First-principles data

| Crystal | Case | Functional | Remark | Reaction enthalpy at 298 K [eV] |
|---|---|---|---|---|
| the reaction Mo(N(CH3)2)4(g) + 8/3 SiH4(g) → Mo(s) + 8/3 SiH3N(CH3)2(g) + 2/3 N2(g) + 8/3 CH4(g) | - | ωB97M-V with measured sublimation enthalpies | this method missed its lab check | -5.08 |
| reaction RuOF4(g) + 2 HCHO(g) → Ru(s) + CO2(g) + CO(g) + 4 HF(g) | - | ωB97M(2) with measured sublimation enthalpies | the same calculation in ωB97M-V missed its lab check | -6.15 |
| reaction Rh(EtCp)(chd)(g) + 57/2 N2O(g) → Rh(s) + 13 CO2(g) + 6 H2(g) + 57/2 N2(g) + 5/2 H2O(g) | chd: 1,3-cyclohexadiene | CCSD(T) with measured sublimation enthalpies | - | -86.38 |